Computed values

zinc-blende BN, C replacing B (CB), q = -1, C relaxed off-site, no electron–phonon scattering, defect density 1e20 cm⁻³ by HSE06 (partly with r2SCAN force constants) + T-matrix and Boltzmann transport (remark: the same calculation in r2SCAN missed its lab check on dopants that give free carriers; the defect's scattering is probably a little low) → lattice contribution to the thermal conductivity at 200 K 994 W m⁻¹ K⁻¹, lattice contribution to the thermal conductivity at 400 K 386 W m⁻¹ K⁻¹, lattice contribution to the thermal conductivity at 600 K 302 W m⁻¹ K⁻¹
clean TiN(100), reaction [C2H5O]* + HfCl4 → Cl* + [C2H5O]HfCl3 at a full inhibitor layer of ethanol (bound by EtOH → C2H5O* + ½ H2; 6.7 per nm²), supercell area 1.78 nm², p_gas = 10 Pa by transition-state theory on optB88-vdW//r2SCAN+rVV10 (remark: not checked against measurements; from a constrained structure, not a true saddle; the constraint may raise the top; with estimated vibrations) → log10 of the surface reaction rate constant relative to the adsorbed state, k in s⁻¹, T = 250 °C -5.5
low-density a-InGaZnO4 (ρ = 5.24 g/cm³), O atom (bonded to 1 In, 1 Ga and 2 Zn; 3.40 Å from the defect) at interstitial H (charge -1; as a hydroxyl; nearest metals Zn at 2.5 Å, In at 2.7 Å, Zn at 2.7 Å, Ga at 3.0 Å and Zn at 3.2 Å) by LAK on r2SCAN geometries (remark: such values missed their lab check; a learned potential made the glass; metals trap two of the electrons, and in HSE06 such forms are almost never as stable as charge +1; includes a lasting rearrangement of the glass) → ¹⁷O quadrupole coupling C_Q (eQV_zz/h) 1.90 MHz
aluminum on the gallium site with added hydrogen near the interface of a-Al2O3 on a-InGaZnO4, depth in a-InGaZnO4 = 6.3 Å, relative to interface 1 by HSE06 (remark: one site in one model; shallow levels aren't counted; includes a wider rearrangement of the stack) → charge state stable throughout the band gap of amorphous InGaZnO4 1 e
isolated slab of 9 cation layers cleaved from bulk rutile TiO2 (P42/mnm) along the (001) plane, bare surfaces by LDA on r2SCAN+rVV10 geometries (remark: not checked against measurements) → E_surf (mean of both faces) 1.7 J m-2, magnitude of the vacuum-level offset between the two faces 0.00 eV
wz-ZnO:Li,Al with 25% Li and 25% Al as percentages of all cation sites, zero external stress, random alloy modelled by one Zn24Li12Al12O48 SQS, no domain walls by r2SCAN+rVV10 (remark: not checked against measurements) → elastic stiffness constant C11 176 GPa, elastic stiffness constant C12 89 GPa, elastic stiffness constant C13 81 GPa, elastic stiffness constant C33 180 GPa, elastic stiffness constant C44 43 GPa
breaking of the Si–O bond by an aqueous F⁻ ion in a SiF3-OSi(NH2)3 cluster representing silicon oxynitride, 3 extra explicit H2O, [etchant] = 1 M, associative pathway by B3LYP-D4/C-PCM (remark: this method missed its lab check) → ΔG(lower → upper point) at T = 25 °C using the barrier-determining pair from ωB97M-V 47.7 kJ/mol
single K atom on freestanding GaS monolayer with one S vacancy in the top S layer by r2SCAN+rVV10 (remark: not checked against measurements; may not be converged) → E_a for penetration of the sheet from above, from the landing site 3.82 eV, energy barrier for penetration through the sheet from below, measured from the landing site 3.89 eV
hydroxylated monoclinic ZrO2(-111), with 4.5 bridging OH per nm², reaction OH* + EtOH → OEt* + H2O (EtOH = ethanol), 1.33 nm² cell, gas at 10 Pa by transition-state theory on HSE06-D3(BJ)//r2SCAN+rVV10 (remark: r2SCAN+rVV10 missed its lab check on sticking probabilities; an upper limit; includes a rearrangement of the surface; no saddle was found) → log10 of the net turnover frequency in s⁻¹ at 150 °C, neglecting competing reactions 4.6, log10 of the net turnover frequency in s⁻¹ at 250 °C, neglecting competing reactions 4.5, log10 of the net turnover frequency in s⁻¹ at 350 °C, neglecting competing reactions 4.5, log10 of the net turnover frequency in s⁻¹ at 450 °C, neglecting competing reactions 4.4
methylated amorphous SiO2 with 2.8 Si-CH3/nm² and 1.4 OH/nm² (model of SiOCH), reaction C8H18O3P* + H2 → OctPO3H2 + H* at a full inhibitor layer of octylphosphonic acid (bound by OctPO3H2 + OH* → PC8H18O3* + H2O; 0.7 per nm²), supercell area 1.45 nm², p_gas = 10 Pa by transition-state theory on HSE06-D3(BJ)//r2SCAN+rVV10 (remark: r2SCAN+rVV10 missed its lab check on layers' densities and losses; one patch of a glass that a learned potential made; the slab may have a lower form) → log10(k_des/s⁻¹) of the gaseous product at 250 °C 12.2
cyclo-C(CHCH3)CHCH(O)CHCH adsorbed on Ru(10-11) by r2SCAN+rVV10//rev-vdW-DF2 (remark: the same calculation in rev-vdW-DF2 missed its lab check) → reaction energy to form it from the gases CH4, H2O and H2 5.40 eV
wz-GaN:Sr,Ti with 4.17% Sr and 4.17% Ti as percentages of all cation sites, zero external stress, random alloy modelled by one Ga44Sr2Ti2N48 SQS, no domain walls by r2SCAN+rVV10 (remark: not checked against measurements) → elastic stiffness constant C11 326 GPa, elastic stiffness constant C12 135 GPa, elastic stiffness constant C13 105 GPa, elastic stiffness constant C33 350 GPa, elastic stiffness constant C44 86 GPa
trigonal NiCuSb2 in P-3m1 by PBEsol + Boltzmann transport (remark: the same calculation in r2SCAN missed its lab check) → electron-phonon resistivity at 673 K along [100] 17.5 μΩ cm, phonon-limited electrical resistivity along c at 673 K 29.4 μΩ cm, phonon-limited electrical resistivity at 673 K, averaged over directions 20.3 μΩ cm
aqueous conversion of [Co(C2H2N3)(H2O)5]⁺ (octahedral, quartet, ligand bound by 1 ring N) to [Co(C2H2N3)(H2O)4]⁺ (trigonal bipyramidal, quartet, ligand bound by 1 ring N), balanced by liquid water; ligand, in any protonation state: 1,2,4-triazole by r2SCAN-D4/SMD//B3LYP-D4 with no outer waters (remark: not checked against measurements) → change in standard Gibbs free energy at 25 °C 12.8 kJ/mol
the transition state of the gas-phase reaction Hf(CH3O)(MeCp)2(CH3) + HOSiH2OSiH2OH → Hf(OSiH2OSiH2OH)(CH3O)(MeCp)(CH3) + MeCpH, singlet path; second reactant: a molecular model of a pair of neighbouring silanols; surface modeled: silica; MeCpH: 1-methylcyclopentadiene by ωB97X-D3(BJ) → bond-forming H···C distance 1.37 Å, Mayer bond index for the forming H-C bond 0.49
a-HfO2 (6.7 OH/nm²), reaction [I]* + Hf(NMe2)4 → NMe2* + [I]Hf(NMe2)3 (Hf(NMe2)4 = tetrakis(dimethylamido)hafnium) at a full inhibitor layer of iodoethane (bound by EtI → C2H5* + I*; 1.7 per nm²), less one molecule per cell,, supercell area 1.19 nm², p_gas = 10 Pa by transition-state theory on optB88-vdW//r2SCAN+rVV10 (remark: not checked against measurements; from a constrained structure, not a true saddle; in the adsorbed product the ligand only bridges to the surface; one patch of a glass that a learned potential made; other bonds change too; the constraint may raise the top; the separated products may be too high; with estimated vibrations) → log10 of the net turnover frequency in s⁻¹ at 150 °C, neglecting competing reactions -2.4, log10 of the net turnover frequency in s⁻¹ at 250 °C, neglecting competing reactions -2.9, log10 of the net turnover frequency in s⁻¹ at 350 °C, neglecting competing reactions -3.4
Ta in Im-3m, in tension along [111], other stresses relaxed by r2SCAN (remark: the structure may change to another form before the highest stress; past the first instability in r2SCAN) → E_strain at tensile strain ε = 22.5% 315.3 meV atom⁻¹, E_strain at tensile strain ε = 25% 376.2 meV atom⁻¹, E_strain at tensile strain ε = 27.5% 440.9 meV atom⁻¹, E_strain at tensile strain ε = 30% 508.9 meV atom⁻¹, E_strain at tensile strain ε = 32.5% 578.8 meV atom⁻¹, E_strain at tensile strain ε = 35% 649.8 meV atom⁻¹
AlAs, Zr replacing Al (ZrAl), under the most favourable growth conditions for the dopant, Δμ_Zr = -2.46 eV and Δμ_Al = -1.04 eV relative to the elemental phases by r2SCAN with HSE06 band edges + a polaron self-interaction correction (remark: not checked against measurements) → formation energy E_f of the defect with charge 0 for a Fermi level at the top of the valence band 2.47 eV
gas-phase reaction TiH4 + H2S → TiH3(SH) + H2 by r2SCAN-D4//ωB97M-V (remark: not checked against measurements; the reactants first form a complex; a lower saddle may have been missed; the barrier from the reactants' complex may be much higher) → one-step barrier height in enthalpy at 298 K with respect to the free reactants -50.1 kJ/mol
(20-23) boundary between twin-related grains of WC in the WC crystal structure by PBEsol (remark: not checked against measurements) → interfacial work of separation 6.04 J m-2
O(2×1)/Mo(110) with threefold-hollow adsorption at θ_O = 0.5, W atom (in C5O5W; bonded to 5 C, and to O of the surface) of reacted W(CO)6 (split into C5O5W (on Mo and O) and CO (on Mo)), adsorbed at an areal density of 0.89/nm² by r2SCAN ΔSCF on r2SCAN+rVV10 geometries (remark: its lab check passed, but had no case like this; its calibration, in a metal, may not carry over; other products may be lower; less sure for a transition metal in a compound) → W 4f7/2 XPS peak position on a Fermi-referenced binding-energy scale calibrated with one measured line 31.50 eV
ZrN in Fm-3m, Ti migration by the vacancy mechanism, on Zr's site, paired with a vacancy of Zr by HSE06 on r2SCAN geometries (remark: not checked against measurements; a hybrid on so coarse a k-mesh is unreliable in a metal; activation energies built on it missed their lab check) → activation energy for migration in three dimensions 3.90 eV
the reaction SiBrCl2* → SiBrCl* + Cl* on Si-terminated TaSi2(10-12) by harmonic transition-state theory on optB88-vdW//rev-vdW-DF2 (remark: the same calculation in rev-vdW-DF2 missed its lab check on barriers) → log10 of the forward rate constant in s⁻¹ at 200 °C 11.1, log10 of the forward rate constant in s⁻¹ at 300 °C 11.4, log10 of the forward rate constant in s⁻¹ at 400 °C 11.5, log10 of the backward rate constant in site⁻¹ s⁻¹ at 300 °C and unit coverages 10.1
FeCl2(10-14) surface, reaction Fe* + PMe3(g) → Fe(PMe3)* at a top Fe atom (originally bonded to 5 Cl), 1.50 nm^2 surface supercell by rev-vdW-DF2//r2SCAN+rVV10 (remark: not checked against measurements; its electronic state is in doubt) → reaction energy for uptake of the ligand -1.22 eV